Calculated properties

With a learned potential, on a structure that the potential relaxed and DFT didn't, we obtain for holmium scandium ruthenium boride (HoScRu2B4) (space group Pmn2_1) a volume after relaxation with a machine-learning interatomic potential instead of DFT of 11.65 Å^3/atom, a MLIP formation energy (MLIP-relaxed structure, no DFT relaxation) of -0.665 eV per atom and a MLIP energy above competing phases (MLIP-relaxed structure, no DFT relaxation) of 31 meV per atom.
With r²SCAN+rVV10, we obtain for silver magnesium cadmium selenide (Ag2Mg2CdSe4) (space group R-3m) a heat of formation of -0.8 eV per atom.
Calculations on calcium cadmium oxide (Ca3CdO4) (space group R-3m) with r2SCAN yield a shear modulus μ of 69 GPa and an E-modulus of 175 GPa.
Calculations on tin sulfide (Sn5S) (space group Pmma) with r²SCAN+rVV10 yield a volume per atom of 34 Å^3/atom.
With HSE06, we obtain for α-La2S3 a calculated band gap Eg of 1.7 eV. In the lab, La2S3 (phase not stated) shows a band gap of 2.8 eV.
With r2SCAN, we obtain for strontium zirconium niobium oxide (Sr2ZrNbO6) (space group P2_1/c) a density of 5.60 g/cm^3, a formation energy with respect to competing phases of 30 meV per atom, an atomisation energy per atom of 6.59 eV per atom and a DOS(EF) of 0.25 per eV per atom.
With r2SCAN, we obtain for ordered Sn0.875Ge0.125Se2 (space group R-3m) a heat of formation of -0.4 eV per atom.
With PBEsol, we obtain for the (110) surface plane of hollandite KIr4O8 (space group I4/m) a work function Φ of 4.0 eV.